[r2SCAN+D3(BJ)] BiKO2 (R-3m), 5 GPa: electron effective mass m* = 0.35 m_0
[PBE] Zr3HfO8 (Amm2): electron effective mass m* = 0.83 m_0